Compound; Symmetry; Method; Result
lanthanum palladium germanide (La5PdGe2); Pbam; r2SCAN meta-GGA; "reflectance at 450 nm 48 %; reflectance at 550 nm 50 %; reflectance at 633 nm 52 %; reflectance at 650 nm 52 %"
TiP2S8; P-4n2; r²SCAN+rVV10; "occupation n_3d per Ti atom 2.7; centroid of the occupied Ti 3d PDOS (E_VBM = 0) -2.25 eV; occupation n_3p per P atom 2.8; occupation n_3p per S atom 4.4; centroid of the occupied S 3p PDOS (E_VBM = 0) -2.91 eV"